[r2SCAN + Landauer transport] interstitial O at the asymmetric 35.4° grain boundary (1 -4 1)/(-11 -4 5) (Σ27) in fcc Cu, site ranked 48 of 91 from the most stable by a learned potential, 1.23 solute atoms per nm² (remark: this method missed its lab check on pure metals' clean boundaries): additional specific resistance due to the solute = 0.156 fΩ m², RA product = 0.323 fΩ m², R̄ = 26.7 %, ballistic Landauer conductance per unit area = 0.8284 ×10¹⁵ S/m²
[r2SCAN + Landauer transport] bcc Mo Σ3 (112)[1-10] coherent twin boundary with Mn at the boundary, solute in place of Mo, solute density per area 2.74 nm⁻² (remark: this method missed its lab check on pure metals' clean boundaries; the functionals differ widely on the added resistance; what a magnetic solute adds depends strongly on the functional; the functionals differ on the solute's moment; may not be converged): additional specific resistance due to the solute = 0.109 fΩ m², RA product = 0.769 fΩ m², R̄ = 48.0 %, ballistic Landauer conductance per unit area = 0.6240 ×10¹⁵ S/m²
[r2SCAN + Landauer transport] O at the (11-22)[1-100] symmetric tilt grain boundary in hcp Ru, interstitial, 4.23 solute atoms per nm² (remark: this method missed its lab check on pure metals' clean boundaries; may not be converged): additional specific resistance due to the solute = 0.231 fΩ m², RA product = 0.623 fΩ m², R̄ = 51.1 %, ballistic Landauer conductance per unit area = 0.8204 ×10¹⁵ S/m²
[PBEsol + Landauer transport] interstitial C at the Σ7 (321)[-111] symmetric tilt grain boundary in CsCl-type RuAl, solute coverage 1.0 atoms/nm² (remark: the same calculation in r2SCAN missed its lab check on pure metals' clean boundaries; may not be converged): additional specific resistance due to the solute = -0.060 fΩ m², RA product = 1.00 fΩ m², R̄ = 57.9 %, ballistic Landauer conductance per unit area = 0.5759 ×10¹⁵ S/m²